Calculations on ordered GeSe1.5S0.5 in P1, #1 with DFT-PBEsol yield a mean distance from S to its 2 nearest neighbours of 2.240 Å.
Calculations on Se2S7 in P1 with PBE+D3(BJ) yield a mean distance from S to its 2 nearest neighbours of 2.138 Å.
Calculations on SnGe2S6 in C2, #5 with DFT-r2SCAN yield a mean distance from S to its 2 nearest neighbours of 2.295 Å.
Calculations on TiSiN2S in Cm, #8 with DFT-PBE yield a mean distance from S to its 2 nearest neighbours of 2.228 Å.